Computed values

crystal; symmetry; system; functional; remark; heat of formation [eV/atom]
ScAlGa2N4; Pm; -; PET-OMat-S (machine-learned potential); -; -0.99
In3Ga2AlN6; Cm; -; PBEsol+D3(BJ); doubtful: it includes the strain energy of another functional's geometry; -0.59
tungsten(IV) selenide (WSe2); -; sheet; PBEsol; -; -0.58
AgPbSi; No. 194; -; LDA; doubtful: it includes the strain energy of another functional's geometry; 0.49